r2SCAN gives ZnMnInS$_4$ (Imma) a saturation magnetization of 0.33 T and an electron spin polarisation at ε$_F$ of 100 %.